DFT results

## BC8 germanium, under 4 GPa
GFN1-xTB (tight binding) results
lowest optical phonon frequency at Γ (imaginary shown as negative): 69.21 1/cm

## GeBi2Te4, two-dimensional structure, in-plane strain: +0.8%, biaxial
GGA-PBEsol results
remark: without LO-TO splitting
top zone-centre optical mode: 176 1/cm

## LiCuBi2S6 (R3), +1.2% (0001) biaxial strain
GGA-PBEsol results
volume per atom: 21 Å3/atom

## WCo7 (Pmm2)
GGA-PBE results
net magnetic moment μ: 1.1 Bohr magnetons per atom

## NiAg (R-3m)
GGA-PBEsol results
remark: doubtful
near-Fermi-level density of states (DOS, window half-width ≈ 0.2 eV): 0.992 states/eV per atom
DOS spin polarization near EF: -42.91 %

## BaMn4O8 (R-3m)
GGA-PBE results
volume per atom: 14 Å3/atom

## SnTiS4 (P3m1), on the lattice of SnGeS4
HSE results
computed Eg: 1.2 eV

## GaAlNP (Cm), +1.6% (001) biaxial strain
r²SCAN results
E_strained − E_unstrained: 5.146 meV/atom
average in-plane stress (tensile positive): 3.430 GPa